Calculated properties

According to harmonic transition-state theory on r2SCAN+rVV10//rev-vdW-DF2, the reaction Mo(N(CH3)2)* + O* → Mo(CH3NCH2)* + OH* on Mo(321) (remark: the same calculation in rev-vdW-DF2 missed its lab check on barriers) has a log10 of the forward rate constant in s⁻¹ at 200 °C, per site at unit coverages of -0.7, a log10 of the forward rate constant in s⁻¹ at 300 °C, per site at unit coverages of 1.5, a log10 of the forward rate constant in s⁻¹ at 400 °C, per site at unit coverages of 3.1 and a log10 of the reverse reaction rate per site in s⁻¹ at unit coverages and 300 °C of 1.3. At the optB88-vdW//rev-vdW-DF2 level, the CH2CHCH/Rh(111) adsorption system (remark: the same calculation in rev-vdW-DF2 missed its lab check) shows a formation energy ΔE_f with respect to gaseous CH4 and H2 of 2.33 eV. At the RPBE level, a Be dopant on a Ti site in C54 titanium disilicide (Fddd) (remark: not checked against measurements) shows a defect relaxation volume of -2.4 Å³, a biaxial strain coefficient of the formation energy, (001) plane, tensile strain positive of 41 meV/% and a ∂E_form/∂ε for [100] uniaxial loading with free lateral relaxation, tensile strain positive of 52 meV/%. At the r2SCAN molecular dynamics level, one impact of a neutral 50 eV Ar atom on rearranged form of amorphous SiO2 with F (incident along the normal, aimed at a point 0.1 Å from the middle of the widest gap between the top atoms, on a line that passes 1.84 Å from F 0.5 Å below the top and 1.56 Å from O 1.2 Å below the top, slab at 0 K, depths below the host's highest atom, negative above it) (remark: one trajectory, not a mean; a learned potential made the glass) shows an instantaneous depth of the bombarding particle 27.2 fs into the trajectory of 1.69 Å, an instantaneous depth of the bombarding particle 31.9 fs into the trajectory of 2.30 Å, an instantaneous depth of the bombarding particle 41.7 fs into the trajectory of 3.35 Å, an instantaneous depth of the bombarding particle 43.1 fs into the trajectory of 3.46 Å, an instantaneous depth of the bombarding particle 72.7 fs into the trajectory of 5.09 Å and an instantaneous depth of the bombarding particle 138.9 fs into the trajectory of 6.60 Å. At the HSE06 on r2SCAN geometries level, an H atom (neighbours Ga at 1.82 Å (which has 3 O); nearest O at 2.50 and 2.68 Å; H at 0.884 Å) at an O vacancy holding two H (charge +1; as H2; the missing O was bonded to 2 In, 1 Ga and 1 Zn; nearest metals Zn at 2.2 Å, Ga at 2.3 Å, In at 2.6 Å, In at 2.6 Å and Ga at 3.2 Å) in InGaZnO4 (amorphous, low density, 4.75 g/cm³) (remark: not checked against measurements; a learned potential made the glass; this form is never the stable one in HSE06) shows a ¹H isotropic hyperfine parameter a of 60 MHz, a ¹H hyperfine coupling tensor principal component (smallest in magnitude) of 39.0 MHz, an A_mid(¹H) (hyperfine principal value of intermediate magnitude) of 40.0 MHz and a ¹H A-tensor principal value (largest by absolute value) of 103 MHz. According to r2SCAN+rVV10//rev-vdW-DF2, the reaction 17/4 IrSi(s) + Ir(Me-amd)(CO)2(g) → 7/4 Ir3Si(s) + 1/2 Si3N4(s) + SiO2(s) + 15/4 C(s) + 9/4 CH4(g) (Me-amd: N,N'-dimethylacetamidinate) (remark: this method missed its lab check, putting depositions too far uphill) has a reaction energy (electronic) of -9.50 eV, a reaction Gibbs energy at 200 °C with all gaseous species at partial pressures of 1 bar of -9.40 eV, a reaction Gibbs energy at 300 °C with all gaseous species at partial pressures of 1 bar of -9.36 eV and a reaction Gibbs energy at 400 °C with all gaseous species at partial pressures of 1 bar of -9.30 eV. At the GGA-PBEsol level, the step running along the [1-10] direction on the (110) facet of tungsten disilicide (WSi2) (C11b structure, unreconstructed, one layer high, from the vicinal (2 2 -1) surface with terraces 15.6 Å wide, lowest-energy edge termination in PBEsol at midway chemical potentials, whose least coordinated atom is Si with 5 neighbours, with 1 more Si atom per period than the crystal and its terraces would have, mean over the Si atoms with 8 neighbours within 3.13 Å) shows a displacement u_⊥ from the bulk lattice site (normal to the vicinal plane, positive outwards) of 0.04 Å and an average change from bulk in the lengths of bonds to neighboring atoms of 0.4 %. At the r²SCAN level, an O atom (bonded to 1 In and 3 Zn; 2.87 Å from the defect) at an O vacancy holding one H (charge -1; as H on metal; the missing O was bonded to 3 In and 1 Zn; nearest metals In at 1.7 Å, Zn at 2.0 Å, Zn at 2.2 Å, Zn at 2.7 Å and Zn at 3.0 Å) in amorphous In-Zn oxide (In:Zn = 1:3) (remark: not checked against measurements; a learned potential made the glass; it may ionize in a larger cell; metals trap two of the electrons, and in HSE06 such forms are almost never as stable as charge +1; without the cell's charged background, about 0.2 eV higher per unit of positive charge; with the core hole its sign may differ) shows a ΔE_B(O 1s, initial state) with respect to the pristine-film O average of 0.10 eV and a defect-induced initial-state shift in the O 1s binding energy of the same atom of -0.05 eV. At the PBEsol ΔSCF on r2SCAN+rVV10 geometries level, a surface N atom (bonded to 2 H and Si, and to Zr of the adsorbate; 0.1 Å above the adsorbate-free surface's top heavy atom) beside the adsorbed product of the step N-Zr(NMe2)3* + NH3 → N-Zr(NH2)(NMe2)2* + HNMe2 (earlier: Zr(NMe2)4 binds at N-H and loses NMe2 as HNMe2) on β-Si3N4(0001) with 6.0 NH2 and 6.0 NH per nm² (coverage 0.67 per nm²) (remark: its lab check passed, but had no case like this; the product may have lower forms) shows a N 1s binding energy (referenced to the vacuum level of the adsorbate-free surface, calibrated to one measured line) of 402.52 eV and a N 1s relative binding energy (substrate line set to zero) of 1.97 eV. At the B3LYP-D4/C-PCM level, the first intermediate in the aqueous cleavage of the Sn-O bond of Sn(OH)3-OGa(OH)2(H2O) (a cluster model of an oxide of In, Ga, Zn or Sn, such as IGZO or ITO) by HF with H3O⁺ (3 further explicit waters, etchant at 1 mol/L, its parts already together, a path on which the metal first binds the new group; at this point: with the bond whole and a new group other than water on the metal) shows a Sn–O_LG distance (LG: leaving group) of 2.111 Å, a Sn–F distance to the incoming group of 2.000 Å and a new bond–leaving group bond angle of 177 °. At the DD-PBE0 on HSE06 geometries level, the vacancy–Mg complex (V(Ga)–Mg(Ga)) in gallium nitride (GaN) (-1 charge state, S = 3/2, symmetry close to C1) shows a net unpaired spin on all gallium atoms combined of -0.03 electrons, a net unpaired spin on all magnesium atoms combined of 0.00 electrons and a net unpaired spin on all nitrogen atoms combined of 3.02 electrons. According to r2SCAN+rVV10, a P4mm BaTiO3(001) ferroelectric capacitor with SrO-terminated SrRuO3(001) top and bottom electrodes in short circuit (17 cation planes thick, ending in TiO2, cubic perovskite SrRuO3 strained to fit the film, abrupt single-domain model, with Al in place of all the outermost cations at its top interface, polarized toward the top interface) (remark: not checked against measurements; sensitive to spin) has a dielectric displacement at the film centre of 34.3 μC/cm2. At the HSE06 on r2SCAN geometries level, an O atom (neighbours Zn at 1.94 Å (which has 4 O), In at 2.08 Å (5 O), In at 2.13 Å (5 O); 2.63 Å from the defect) at an O vacancy holding two H (charge 0; as two H on metals; the missing O was bonded to 4 In; nearest metals In at 1.9 Å, In at 2.2 Å, In at 2.4 Å, In at 2.4 Å and Ga at 3.4 Å) in a-In–Ga–Zn–O with cation ratio In:Ga:Zn = 3:1:2 (remark: such values missed their lab check; a learned potential made the glass) shows an electric quadrupole coupling constant C_Q of the O-17 nucleus of 5.63 MHz and an electric-field-gradient (EFG) asymmetry η of 0.36. According to rev-vdW-DF2, a substitutional Ni impurity at a lattice site 4.6 Å beneath the (110) surface of Ta (remark: this method missed its lab check on pure metals) has a substitutional formation energy referenced to ferromagnetic solid Ni and to solid Ta of -0.04 eV. At the HSE06 (partly with r2SCAN force constants) + T-matrix and Boltzmann transport level, a substitutional Br atom in germanium (Ge) (defect charge +1, carrier-phonon scattering not included) (remark: the same calculation in r2SCAN missed its lab check on dopants that give free carriers; rough, as its electronic state depends on the k-points; rough, as an atom is too loosely held to be harmonic) shows a defect density threshold for 10% suppression of κ_ph at T = 300 K of 4.3e+18 cm^-3 and a defect density threshold for 50% suppression of κ_ph at T = 300 K of 8e+19 cm^-3. According to a collision-limit estimate on PBE0-D3(BJ), the gas-phase reaction LaMeCl2 → LaCl2 + Me (remark: not checked against measurements) has an upper bound on log10(k∞/s⁻¹) at 200 °C of -12.9, an upper bound on log10(k∞/s⁻¹) at 300 °C of -7.7 and an upper bound on log10(k∞/s⁻¹) at 400 °C of -4.0. At the r2SCAN+rVV10 level, isolated Au atom on a suspended pristine 1T-SnS2 monolayer (at the saddle point for penetration through the sheet) (remark: the spin state depends on the k-mesh) shows an atomic moment of gold by Hirshfeld analysis of 0.03 Bohr magnetons and a total magnetic moment of 1 Bohr magnetons. According to B2GP-PLYP-D3(BJ)//ωB97X-D3(BJ), the gas-phase ion-pair formation e⁻ + SiMe3(vinyl) → SiMe3⁺ + C2H3⁻ + e⁻ (remark: not checked against measurements) has a thermodynamic energy threshold E_thr at 0 K of 9.82 eV. According to vdW-DF2, Hf(OtBu)4 adsorbed on bare Ru(0001) (coverage 0.63 per nm², intact) has a shortest Hf(adsorbate)-Ru(surface) bond length of 3.11 Å. According to PW6B95-D3(BJ)//ωB97X-D3(BJ), the reactant complex of the gas-phase reaction MoOCl4 + Si(NH2)(OSiH3)3 → Mo(NHSi(OSiH3)3)(OH)Cl4 (singlet; second reactant: a molecular model of an amino group on oxide; surface modeled: silicon oxynitride) (remark: not checked against measurements) has a H_rel (298 K, separated reactants as zero) of -66.8 kJ/mol. At the RPBE//rev-vdW-DF2 level, Al(CH3CH(CH3)O)Cl_ads → Al(CH3CH(CH3)O)_ads + Cl_ads on Al3Ti(110) (Al termination) (remark: this method puts whole depositions too far uphill) shows an energy of reaction with all species adsorbed separately of 0.74 eV. At the r2SCAN+rVV10//rev-vdW-DF2 level, solid Ga(C5H13N3)H3 (C5H13N3 has SMILES CN(C)C(=N)N(C)C) (crystal of discrete molecules packed in P21/c, 4 f.u. in the primitive cell) (remark: the same calculation in rev-vdW-DF2 missed its lab check on differences between like compounds) shows a static sublimation energy without vibrational contributions of 112.1 kJ/mol and a subl. enthalpy (298 K, ΔE_static − 2RT approximation) of 107.2 kJ/mol. At the HSE06 (relaxed in HSE06) level, the O-site N dopant in amorphous InGaZnO (In/Ga/Zn = 2/3/1) (O site, originally CN = 3 with r(O–Ga) = 1.83, 1.87 Å and r(O–In) = 2.16 Å, E_C − E_F = 0, w.r.t. ½N2 and ½O2) (remark: a learned potential made the glass; not checked against measurements, and a related check on crystals missed; one site in one model) shows a charged-state formation energy (q = +1) of 5.95 eV, a charged-state formation energy (q = 0) of 4.90 eV and a charged-state formation energy (q = -1) of 3.63 eV. According to a collision-limit estimate on r2SCAN-D4//PBE0-D3(BJ), the gas-phase reaction Sn(iBu)4 → Sn(iBu)3 + iBu (remark: not checked against measurements) has an upper bound on log10(k∞/s⁻¹) at 200 °C of -6.5, an upper bound on log10(k∞/s⁻¹) at 300 °C of -1.6 and an upper bound on log10(k∞/s⁻¹) at 400 °C of 1.8.